First-principles data

r2SCAN + T-matrix and Boltzmann transport gives a substitutional Sb impurity (SbSi) in diamond cubic silicon [Fd-3m] (charge +1, no free-carrier scattering, 1e20 defects/cm³) (remark: this method missed its lab check on dopants that give free carriers) a κ_L (300 K, boundary MFP 20 nm) of 13.8 W m⁻¹ K⁻¹, a κ_L (300 K, boundary MFP 100 nm) of 26.8 W m⁻¹ K⁻¹ and a κ_L (300 K, boundary MFP 1000 nm) of 40.9 W m⁻¹ K⁻¹.
r2SCAN + T-matrix and Boltzmann transport predicts that Be on Al's site in wurtzite AlN [P63mc] (charge -1, no free-carrier scattering, 1e20 defects/cm³, averaged over directions) (remark: this method missed its lab check on dopants that give free carriers; the defect's scattering is probably a little low) has a κ_L (300 K, boundary MFP 20 nm) of 31.9 W m⁻¹ K⁻¹, a κ_L (300 K, boundary MFP 100 nm) of 78.6 W m⁻¹ K⁻¹ and a κ_L (300 K, boundary MFP 1000 nm) of 164 W m⁻¹ K⁻¹.
HSE06 (partly with r2SCAN force constants) + T-matrix and Boltzmann transport predicts that Zr replacing Si (ZrSi) in beta-silicon nitride (neutral, 1e20 defects/cm³) (remark: the same calculation in r2SCAN missed its lab check; may not be converged in the phonon mesh; this method makes the pure crystal's conductivity far too high) has a lattice thermal conductivity perpendicular to the c axis at 300 K of 53.4 W m⁻¹ K⁻¹ and a lattice thermal conductivity along the c axis at 300 K of 96.5 W m⁻¹ K⁻¹.
PBEsol (partly with r2SCAN force constants) + T-matrix and Boltzmann transport predicts that Nb replacing In (NbIn) in indium gallium zinc oxide [R3m] (ordered model, charge +2, no free-carrier scattering, 1e20 defects/cm³, averaged over directions) (remark: the same calculation in r2SCAN missed its lab check on dopants that give free carriers; the defect's scattering is probably a little low; the change in the bonds probably reaches beyond the atoms calculated; the real, disordered material conducts heat much less well) has a κ_L (300 K, boundary MFP 20 nm) of 4.68 W m⁻¹ K⁻¹, a κ_L (300 K, boundary MFP 100 nm) of 7.78 W m⁻¹ K⁻¹ and a κ_L (300 K, boundary MFP 1000 nm) of 12.9 W m⁻¹ K⁻¹.